First-principles data

| Compound | Space group | System | Theory | Remark | Result |
|---|---|---|---|---|---|
| Sc-Al compound ScAl | Pm-3m | anti-site disordering, Bragg–Williams order parameter 0.00, with 1 for perfect order and 0 for complete disorder, initialized ferromagnetically | GGA-PBEsol | the lattice partly rebuilt itself on relaxing; a cell changed shape, which a film might not allow; relaxed without spin | typical nearest-neighbor distance d(Al–Al) 2.67 angstrom; typical shortest Al–Sc distance for each Al atom 2.84 angstrom; typical nearest-neighbor distance d(Sc–Sc) 3.03 angstrom |
| Ni3Al | Pm-3m | randomly placed Ni vacancies, 2.9 per 100 lattice sites, or 4% of the Ni sites, begun with parallel moments | GGA-PBEsol | - | typical nearest-neighbor distance d(Al–Al) 3.48 angstrom; typical shortest Al–Ni distance for each Al atom 2.46 angstrom; typical nearest-neighbor distance d(Ni–Ni) 2.47 angstrom |